First-principles data

Within r²SCAN, Na₃SbO₃ (I4̄3m) is found to have a highest phonon frequency of 673 cm-1, a mean phonon frequency of 271 cm-1, a Debye temperature of the mean phonon frequency of 521 K, a widest phonon gap of 173 cm-1, a zero point energy of 50.5 meV/atom and an isochoric specific heat at 298 K of 0.620 J/(g K). Within r2SCAN+rVV10, CdIn₄Br₆ (P4/mnc) is found to have a highest phonon frequency of 177 cm-1, a highest longitudinal phonon frequency at gamma of 176 cm-1, a mean phonon frequency of 73 cm-1, a Debye temperature of the mean phonon frequency of 140 K, a widest phonon gap of 23 cm-1 and a zero point energy of 13.6 meV/atom.